According to VASP (PBE-TS), the CHI(CN)2 system has an E_latt of 83.2 kJ mol⁻¹ and a V_mol of 81.6 cm³/mol.
At the r²SCAN-D4 level, GeF2I2 shows an E_latt of 58.9 kJ mol⁻¹ and a V_mol of 89.7 cm³/mol.
At the VASP (PBE-MBD) level, CFBr2(CH3) shows an E_latt of 41.8 kJ mol⁻¹ and a V_mol of 80.4 cm³/mol.
According to VASP (PBE-MBD), the CHBr(CH3)2 system has an E_latt of 46.1 kJ mol⁻¹ and a V_mol of 70.4 cm³/mol.
According to r²SCAN-D4, the CF2BrI system has an E_latt of 42.0 kJ mol⁻¹ and a V_mol of 73.7 cm³/mol.
According to Quantum ESPRESSO (B86bPBE-XDM), CH2Br2 has an E_latt of 48.1 kJ mol⁻¹, a V_mol of 55.5 cm³/mol and a D_calc of 3.13 g/cm^3.
According to VASP (PBE-TS), the CI2(CH3)(CN) system has an E_latt of 81.3 kJ mol⁻¹ and a V_mol of 98.6 cm³/mol.
According to VASP (PBE-MBD), the GeF2I(CN) system has an E_latt of 62.5 kJ mol⁻¹.
According to Quantum ESPRESSO (B86bPBE-XDM), the CF(CH3)2(CN) system has an E_latt of 54.8 kJ mol⁻¹ and a V_mol of 73.1 cm³/mol.
At the r²SCAN-D4 level, SiHFClI shows an E_latt of 44.2 kJ mol⁻¹, a V_mol of 74.5 cm³/mol and a D_calc of 2.83 g/cm^3.
At the Quantum ESPRESSO (B86bPBE-XDM) level, the GeH2Br2 system shows an E_latt of 63.7 kJ mol⁻¹, a V_mol of 61.9 cm³/mol and a D_calc of 3.79 g/cm^3.
According to Quantum ESPRESSO (B86bPBE-XDM), the CHCl2I system has an E_latt of 50.0 kJ mol⁻¹, a V_mol of 71.3 cm³/mol and a D_calc of 2.96 g/cm^3.